{"formula": "AgNiF5", "sg": "C2/c", "xc": "r2SCAN+U", "formation energy from the elements [eV atom⁻¹]": -1.65}